- Ta5N6 (P63/mcm), Zn migration by the interstitial mechanism: DFT-r2SCAN QTAIM charge of Zn in the ground-state configuration 1.23 e, m_Zn, lowest-energy state 0 μB, defect-induced volume change upon relaxation, lowest-energy state 5.3 Å3, minimum Zn-N distance in the ground state 2.15 angstrom
- TiSi₂ (Cmcm), Zn interstitial: DFT-r2SCAN net Bader charge of zinc -0.75 e, Zn magnetic moment 0 μB, trace of the relaxation volume tensor 20.4 Å3, d_min(Zn-Si) 2.19 angstrom, d_min(Zn-Ti) 2.76 angstrom
- NiSi (Pnma), one added atom of zinc, in a Ni site, the original Ni pushed off it: DFT-r2SCAN net Bader charge of zinc 0.29 e, Zn magnetic moment 0 μB, trace of the relaxation volume tensor 18.9 Å3, d_min(Zn-Si) 2.40 angstrom, d_min(Zn-Ni) 2.42 angstrom
- adsorbate-free wurtzite-type ZnO(101̄0), surface Zn atom (bonded to 3 O, and to Cl of the adsorbate; level with the adsorbate-free surface's top heavy atom) beside reacted BCl3 (split into BCl2 (on O and Zn) and Cl (on Zn)), surface coverage 0.75 nm⁻²: r²SCAN on r²SCAN+rVV10 geometries (remark: other products may be lower) Bader effective charge of zinc in the ground state 1.26 e, Bader charge of Zn with the core hole (hole charge included) 1.83 e
- substitutional Zn on the Ta site in amorphous Ta₃₉Al₁₄N₄₇, mean across local environments, one per site: DFT-r2SCAN (remark: a learned potential made the glass) QB(Zn) 0.47 e, VB(Zn) 13.1 Å3, μ(Zn) 0 μB, nearest-neighbour distance from Zn 2.08 angstrom